compound & space group & system & functional & remark & result \\
\hline
monoclinic HfO2 & P21/c & F on O's site next to Nb on Hf's site, charge -1, spin 1/2, on the O site with 3 Hf at a mean 2.08 Å, about C1 symmetry, nucleus: Hf with 7 O at 2.04 to 2.29 Å, 3.31 Å from the atom with the most spin & HSE06 & hardly checked against measurements for such a metal; this charge is never the stable one; the isotropic part lacks core polarization & hafnium-177 hyperfine interaction tensor eigenvalue closest to zero 7.09 MHz; principal component of A(¹⁷⁷Hf) with the second-largest magnitude 7.24 MHz; ¹⁷⁷Hf HFC principal value A$_{ii}$ (greatest in magnitude) 8.32 MHz \\
amorphous Y$_2$Si$_2$O$_7$ network & - & reaction Si-O + HF → Si-F + H-O of one molecule with one Si-O bond, single typical site: bond length 1.67 Å, Si under attack with 4 O neighbors, departing O with 2 Si neighbors and a bond angle of 123° & r2SCAN on r2SCAN+rVV10 geometries & the same calculation in r2SCAN+rVV10 missed its lab check on reaction energies; a learned potential made the glass; other bonds change too; the search is unsure in glasses with a metal & energy of reaction from the separated gas molecule and glass, negative when energetically favored 0.35 eV \\
Ce-substituted Pca2₁ ZrO$_2$, 6.25% of cation sites & - & polar-phase (001) in-plane lattice, ε$_∥$ = +3%, this phase in its lowest-energy epitaxial orientation, single quasirandom Zr$_{30}$Ce$_2$O$_{64}$ supercell & r2SCAN & not checked against measurements & shortest pseudocubic lattice parameter 5.013 Å; length of the middle pseudocubic axis 5.251 Å; longest pseudocubic lattice constant 5.464 Å \\
Ir(C2H4)2Cp adsorbed on Ir(111) precovered with 3.7 NH per nm² & - & simulation cell of 1.61 nm² in the surface plane & rev-vdW-DF2 & this method missed its lab check on clean surfaces; the layer has a lower arrangement that the search missed; the search may have missed a lower arrangement of the layer; it binds differently on the clean surface & shift in adsorption energy vs. the clean surface (positive if weaker) 0.13 eV \\
amorphous phase of In-Ga-Zn-O with 5:1:6 cation stoichiometry & - & Zn atom (bonded to 4 O; 3.77 Å from the defect) at an O vacancy holding two H (charge +2; as one H on metal and a hydroxyl; the missing O was bonded to 4 Zn; nearest metals Zn at 1.9 Å, Zn at 1.9 Å, Zn at 2.0 Å, Zn at 2.0 Å and Ga at 3.6 Å) & HSE06 on r2SCAN geometries & such values missed their lab check; a learned potential made the glass & C_Q (e²qQ/h) of ⁶⁷Zn 9.7 MHz \\
clean GaAs(110) & - & reaction H2S(g) → SH* + H* (dissociative adsorption; SH goes to the Ga atom and H to the As atom) at two bonded surface atoms (bare Ga and bare As), 1.35 nm² cell & transition-state theory on rev-vdW-DF2//r2SCAN+rVV10 & r2SCAN+rVV10 missed its lab check on barriers & log10 of the gas-surface reaction rate in s⁻¹ per free site at a reactant gas pressure of 1 Torr and 400 °C 0.4; log10 of the gas-surface reaction rate in s⁻¹ per free site at a reactant gas pressure of 1 Torr and 550 °C 0.8; log10 of the gas-surface reaction rate in s⁻¹ per free site at a reactant gas pressure of 1 Torr and 700 °C 1.1; lg(k/s⁻¹), adsorbed state → TS, at 400 °C 6.1; lg(k/s⁻¹), adsorbed state → TS, at 550 °C 7.4; lg(k/s⁻¹), adsorbed state → TS, at 700 °C 8.3 \\
reaction Cu(hfac)2* → Cu(CF3C(O)CC(CF3)O)(hfac)* + H* on Al-terminated θ-CuAl2(001) precovered with 1.6 CH3CH(CH2)CH3 per nm² & - & 1.83 nm² cell, hfac: hexafluoroacetylacetonate & harmonic transition-state theory on r2SCAN+rVV10//rev-vdW-DF2 & the same calculation in rev-vdW-DF2 missed its lab check on clean surfaces' barriers; the layer has a lower arrangement that the search missed; the surface itself rearranges; the layer rearranges into a lower form than its reference; may be too fast, as any rise to the separated fragments isn't counted & log10(s$_r$) at 300 °C, with s$_r$ the reactive sticking coefficient without blocking by the layer 0.0 \\
otherwise H-covered InN(000-1) & - & reaction CH3* + H* → CH4(g) (recombinative desorption) at two neighbouring top atoms (N-CH3 and N-H), H on three top atoms in four, 1.30 nm² cell & r2SCAN+rVV10 & its electronic state is in doubt; the saddle covers only part of the step & transition-state interatomic distance of the C–H bond made in the reaction 1.31 Å; TS bond length of the N–C bond that is cleaved 4.43 Å; TS bond length of the N–H bond that is cleaved 1.28 Å; lower bound on the imaginary frequency of the transition state 1437 cm^-1 \\
corundum (Al$_2$O$_3$) & - & defect pair of substitutional chlorine on the oxygen site and an aluminum-site vacancy (ClO–VAl), most stable configuration of each charge state & HSE06 & not checked against measurements & change in charged-state formation energy at E$_F$ = VBM, q = -2, hydrostatic ΔV/V = -1.5% 268 meV; change in charged-state formation energy at E$_F$ = VBM, q = -2, hydrostatic ΔV/V = +1.5% -275 meV; formation energy at -2% (001) biaxial strain relative to the unstrained crystal, charge state -2, Fermi level at the valence band maximum 347 meV; formation energy at +2% (001) biaxial strain relative to the unstrained crystal, charge state -2, Fermi level at the valence band maximum -858 meV; strain-induced shift in formation energy for the lowest-energy defect orientation, uniaxial stress along [100], -1% strain, q = -2, E$_F$ = E$_{VBM}$ -12 meV; strain-induced shift in formation energy for the lowest-energy defect orientation, uniaxial stress along [100], +1% strain, q = -2, E$_F$ = E$_{VBM}$ -192 meV \\
fluorinated wurtzite ZnO(10$\bar{1}$0) (F coverage 11.9 nm⁻²) & - & N atom (bonded to 2 C and Si) of intact adsorbed SiMe2(NMe2)2, surface concentration Γ = 0.75 nm⁻² & HSE06 ΔSCF on r2SCAN+rVV10 geometries & its lab check passed, but had no case like this; the surface is metastable, as it has a lower form; a bond of the surface opens & N 1s core ionization energy (relative to the vacuum level of the surface with no adsorbate, calibrated using one experimental peak) 405.32 eV \\
Si vacancy near the SiO$_2$/SiC (4H) interface on the polar faces, structure model 3 & - & 5.8 Å inside 4H-SiC from interface 1, where its Si face (0001) meets SiO$_2$, site bonded to 4 C & HSE06 & one site in one model & net spin polarization N↑ − N↓ in charge state -2 2 μB; smallest C-C interatomic distance across the vacant site (charge state -2) 3.16 Å; largest atomic Hirshfeld spin population, on C, charge state -2 0.54 μB \\
reaction of [As(C$_2$H$_4$NO$_2$)(OH)$_5$]⁻ with C$_2$H$_5$NO$_2$ in water to give [AsO(C$_2$H$_4$NO$_2$)$_2$(OH)$_2$]⁻ and 2 H$_2$O & - & ligand, in any protonation state: glycinate & DLPNO-CCSD(T)/CBS//B3LYP-D4 plus ωB97M-V/SMD solvation with no outer waters & not checked against measurements, and ωB97M-V/SMD's mean absolute error on binding constants is 9.3 log units & log10(K$_{eq}$) at T = 25 °C 1.9 \\
amorphous SiO2 of ordinary density, built by bond switching & - & one HF molecule, at one cell's lowest site, centred 2.49 Å from the nearest atom of the undisturbed glass, closest contact H to O 1.62 Å & rev-vdW-DF2 on r2SCAN+rVV10 geometries & not checked against measurements; the glass is a bond-switching model & energy of solution from the gas phase (negative if energetically favourable) -0.48 eV \\
the aqueous cleavage of the Si-N bond of Si(NH2)2F-NHSiH3 (a cluster model of silicon nitride) by HCl & - & 3 further explicit waters, etchant at 1 mol/L, its parts already together, an alternative to the lowest path found, associative path & LC-ωPBE-D3(BJ)/SMD//B3LYP-D4 & this method missed its lab check; ωB97M-V's Si-N barriers are far below those from measured etch rates & Δ‡G at 25 °C (greatest increase from the reactants or any preceding local minimum) 77.6 kJ/mol \\
gas-phase dissociation WCl5(NEt2) → WCl5 + NEt2 & - & - & B2GP-PLYP-D3(BJ)//ωB97X-D3(BJ) & not checked against measurements & bond dissociation energy at 0 K 2.58 eV \\
bare ($\bar{1}$11) surface of monoclinic ZrO$_2$ & - & surface O atom (bonded to 2 Zr, and to Si of the adsorbate; level with the adsorbate-free surface's top heavy atom) beside intact adsorbed SiCl4, surface concentration Γ = 0.75 nm⁻² & HSE06 ΔSCF on r2SCAN+rVV10 geometries & its lab check passed, but had no case like this; at best metastable, as a reacted form is lower & O 1s core ionization energy (relative to the vacuum level of the surface with no adsorbate, calibrated using one experimental peak) 535.59 eV; E$_B$(O 1s) − E$_B$(substrate O 1s) 0.41 eV \\
a-Ga-Zn-O (cation ratio Ga:Zn = 1:5) & - & O atom (bonded to 1 Ga and 3 Zn; 2.74 Å from the defect) at an O vacancy holding two H (charge +2; as one H on metal and a hydroxyl; the missing O was bonded to 2 Ga and 1 Zn; nearest metals Ga at 1.7 Å, Zn at 2.0 Å, Ga at 2.9 Å, Zn at 3.0 Å and Ga at 3.3 Å) & HSE06 on r2SCAN geometries & such values missed their lab check; a learned potential made the glass & ¹⁷O NMR quadrupolar coupling parameter C_Q 2.57 MHz \\
amorphous form of InGaZnO$_4$ & - & Zn atom (bonded to 5 O; to 4 O without the defect; 3.55 Å from the defect) at an O vacancy holding one H (charge -1; as H on metal; the missing O was bonded to 1 In and 2 Ga; nearest metals Ga at 1.7 Å, Ga at 1.8 Å, In at 2.4 Å, Zn at 2.8 Å and Zn at 3.2 Å) & r2SCAN & such values missed their lab check; a learned potential made the glass; metals trap two of the electrons, and in HSE06 such forms are almost never as stable as charge +1 & C_Q (e²qQ/h) of ⁶⁷Zn 33.9 MHz; asymmetry η$_Q$ of the quadrupole coupling tensor 0.57 \\
amorphous In-Zn oxide (In:Zn = 2:1) & - & O atom (bonded to 3 In and 1 Zn; 3.53 Å from the defect) at an O vacancy (charge 0; the missing O was bonded to 3 In and 1 Zn; nearest metals In at 1.6 Å, In at 2.1 Å, In at 2.4 Å, Zn at 2.7 Å and In at 3.7 Å) & LAK on r2SCAN geometries & such values missed their lab check; a learned potential made the glass; it may ionize in a larger cell & ¹⁷O NMR quadrupolar coupling parameter C_Q -1.21 MHz \\
amorphous phase of In-Ga-Zn-O with 2:1:3 cation stoichiometry & - & O atom (bonded to 1 Ga and 3 Zn at 1.95 to 2.09 Å), defect-free quenched configuration #7 & LAK on r2SCAN geometries & such values missed their lab check; a learned potential made the glass & ¹⁷O NMR quadrupolar coupling parameter C_Q 3.20 MHz \\
single tantalum adatom at an A-type step, with its square microfacet, on Cu(111) & - & - & RPBE & the same calculation in r2SCAN+rVV10 missed its lab check on barriers; the adatom is metastable, as it's lower once it enters or rearranges the surface; functionals disagree on its spin & E$_d$ on the upper terrace (hop mechanism) 0.071 eV; activation energy for adatom hopping along the foot of the step 0.327 eV; activation energy for hopping down over the step edge, starting at the upper edge 1.011 eV; excess energy of the hop-down transition state over the terrace-hop transition state 0.933 eV; E$_{ex}$ for descent of the step (from the upper edge) 0.005 eV; step-edge (Ehrlich–Schwoebel) barrier for interlayer exchange, descent saddle minus terrace saddle -0.073 eV \\
a-Ga-Zn-O (cation ratio Ga:Zn = 2:1) & - & Zn atom (with a share of the trapped electrons; neighbours O at 1.94, 1.96 and 2.25 Å; nearest metal Zn at 2.42 Å; 1.64 Å from the defect) at an O vacancy (charge 0; the missing O was bonded to 2 Ga and 2 Zn; nearest metals Zn at 1.6 Å, Zn at 1.6 Å, Ga at 1.9 Å, Ga at 2.5 Å and Ga at 3.5 Å) & r2SCAN & such values missed their lab check; a learned potential made the glass & C_Q (e²qQ/h) of ⁶⁷Zn 25.7 MHz; asymmetry η$_Q$ of the quadrupole coupling tensor 0.26 \\
reactant complex of the gas-phase ligand exchange Rh(EtCp)(cod) + AlCl3 → Rh(cod)Cl + Al(EtCp)Cl2 & - & singlet; cod: 1,5-cyclooctadiene & PBE0-D3(BJ)//ωB97X-D3(BJ) & not checked against measurements & 298 K enthalpy referenced to the isolated reactants -95.3 kJ/mol \\
a 3-atom Re cluster on bare AlN(10-10) & - & lowest form found, unreacted with the surface & rev-vdW-DF2 & the same calculation in r2SCAN+rVV10 missed its lab check & energy gain per atom on clustering of isolated adatoms (positive if clustering is favourable) 2.06 eV; ΔE for detaching one adatom to infinite separation on the surface 2.62 eV; energy per atom above the bulk-metal reference 3.13 eV; cluster binding energy per atom with respect to atoms in vacuum (> 0 if bound) 4.96 eV \\
amorphous In-Ga-Zn oxide (In:Ga:Zn = 10:1:1) & - & O atom (bonded to 3 In and 1 Ga; 3.91 Å from the defect) at an O vacancy (charge +2; the missing O was bonded to 2 In and 1 Ga; nearest metals Ga at 2.1 Å, In at 2.4 Å, In at 2.4 Å, Zn at 2.9 Å and In at 3.5 Å) & LAK on r2SCAN geometries & such values missed their lab check; a learned potential made the glass & ¹⁷O NMR quadrupolar coupling parameter C_Q -2.19 MHz \\
the gas-phase dissociative ionization e⁻ + NbCl5(OMe2) → NbCl5⁺ + Me2O + 2 e⁻ & - & - & PBE0-D3(BJ)//ωB97X-D3(BJ) & not checked against measurements & thermochemical reaction threshold ΔE(0 K) 10.73 eV \\
hexagonal La$_2$O$_3$ & - & substitutional antimony on the lanthanum site (SbLa), total magnetization (μB): 0 for q = 0, 1 for q = -1 & HISS & one charge is never the lowest (negative U); such values missed their lab check & energy released on relaxing charge state 0 from the equilibrium geometry of charge state -1 to its own 2.19 eV; electron–phonon coupling strength (Huang–Rhys factor) in charge state 0, from the geometry of charge state -1 74; effective harmonic phonon energy of the q = 0 potential energy curve in the 0/-1 configuration coordinate diagram 27 meV; effective harmonic phonon energy of the q = -1 potential energy curve in the 0/-1 configuration coordinate diagram 19 meV \\
4H-SiC & - & defect pair of substitutional beryllium on the silicon site and substitutional magnesium on the silicon site (BeSi–MgSi), most stable configuration of each charge state & HSE06 & the spin is unsure; not checked against measurements & relaxation volume in charge state -1 with the Fermi level at the valence band maximum 5.6 Å^3; ΔV$_{rel}$ (q = -1, E$_F$ = E$_C$) 5.2 Å^3; biaxial strain coefficient of the formation energy ((001) plane, tensile strain positive) in charge state -1, Fermi energy at the valence-band maximum -23 meV/%; dE_f/dε for uniaxial stress ∥ [100] (ε > 0 in tension, q = -1, E$_F$ = E$_{VBM}$, min. over orientations) -72 meV/%; max. dE_f/dε over orientations (uniaxial stress ∥ [100], tensile ε > 0, q = -1, E$_F$ = E$_{VBM}$) 74 meV/% \\
bare Rh(111) & - & ordered monolayer of the alcohol C4H10O (R-OH → RO* + ½ H2, R = butyl), 5.36 molecules per nm², 1 per cell & optB88-vdW on rev-vdW-DF2 geometries & not checked against measurements; noisy by about 0.05 eV & substrate workfunction (WF) before SAM deposition 5.46 eV \\
gaseous Co(CO)(NO) & - & name: carbonyl(nitrosyl)cobalt & ωB97M-V//ωB97X-D3(BJ) & spin-contaminated & Co 4s character of the vertically ionized orbital 4 % \\
β-Si$_3$N$_4$(0001) with surface group densities of 6.0 nm⁻² for OH and 6.0 nm⁻² for NH & - & etch step (*N)Si(OH)3 + H2O(g) → *NH + Si(OH)4(g) (H2O breaking the last Si-N back bond, with a neighbouring group of the surface as the proton's relay; once the site has reacted with 2 H2O), periodic slab with a lateral area of 1.50 nm² & transition-state theory on rev-vdW-DF2//r2SCAN+rVV10 & r2SCAN+rVV10 missed its lab check on barriers; the reference surface relaxed to a lower form; the surface is metastable, as it has a lower form & log₁₀[r(1 Torr, 25 °C)/s⁻¹] for reaction from the gas phase (r per free site) -16.9; log₁₀[r(1 Torr, 250 °C)/s⁻¹] for reaction from the gas phase (r per free site) -9.5; log₁₀[r(1 Torr, 600 °C)/s⁻¹] for reaction from the gas phase (r per free site) -5.4; log₁₀[k(25 °C)/s⁻¹] for reaction from the adsorbed complex -15.4; log₁₀[k(250 °C)/s⁻¹] for reaction from the adsorbed complex -4.0; log₁₀[k(600 °C)/s⁻¹] for reaction from the adsorbed complex 2.1 \\
gas-phase Rh(C$_2$H$_4$)$_2$(acac) + HBr oxidative addition yielding RhH(C$_2$H$_4$)$_2$(acac)Br & - & acac: acetylacetonate & ωB97M-V//ωB97X-D3(BJ) & this method missed its lab check on activation energies; part of the path wasn't followed, so the barrier may be higher & activation enthalpy at 298 K relative to the separated reactants on the singlet surface 35.1 kJ/mol \\